Computed values

Within ωB97X-D3(BJ), gaseous PhOMe (name: anisole) is found to have a Hirshfeld charge of the CH3 group of 0.13 e, a net Hirshfeld charge on the O atom of -0.14 e, a Hirshfeld charge of the C atom with no attached H of 0.06 e, a lowest net Hirshfeld charge on any CH fragment of -0.03 e and a most positive Hirshfeld charge on a single CH group of 0.01 e.

Within ωB97X-D3(BJ), gaseous MeCHO⁺ (doublet, cation of: acetaldehyde) is found to have a Hirshfeld charge of the CH3 group of 0.36 e, a Hirshfeld charge of the CH group of 0.49 e, a net Hirshfeld charge on the O atom of 0.15 e, a Hirshfeld spin on the CH3 unit of 0.12, a Hirshfeld spin on the CH unit of 0.16 and an O Hirshfeld spin population of 0.72.

gaseous CF3COMe⁺ (doublet, cation of: 1,1,1-trifluoroacetone) was studied in ωB97X-D3(BJ), where its Hirshfeld charge of the CH3 group equals 0.32 e, its lowest partial atomic charge (Hirshfeld) of any carbon not bound to hydrogen equals 0.24 e, its most positive charge from Hirshfeld population analysis among carbon atoms carrying no hydrogen equals 0.32 e, its net Hirshfeld charge on the O atom equals 0.03 e, its Hirshfeld charge on each F atom equals 0.03 e and its Hirshfeld spin on the CH3 unit equals 0.09.

gaseous EtCpH (name: 1-ethylcyclopentadiene) was studied in ωB97X-D3(BJ), where its Hirshfeld charge of the CH3 group equals 0.01 e, its lowest net Hirshfeld charge on any CH2 fragment equals 0.02 e, its most positive Hirshfeld charge on a single CH2 group equals 0.05 e, its Hirshfeld charge of the C atom with no attached H equals -0.02 e, its lowest net Hirshfeld charge on any CH fragment equals -0.03 e and its most positive Hirshfeld charge on a single CH group equals -0.02 e.